Compound & Functional & Zn-N distance to the leaving ligand in the reactant [Å] & Total Wiberg-Mayer bond order to the leaving ligand & Relaxed force constant of the bond that breaks [N/m] & Bader charge on the leaving ligand in the reactant [e] & Electronic dissociation energy to unrelaxed fragments [kJ/mol] \\
\hline
the gas-phase reaction ZnMe(NHtBu) → ZnMe + NHtBu & PBE0-D3(BJ) & 1.804 & 0.50 & 344 & -0.56 & 332 \\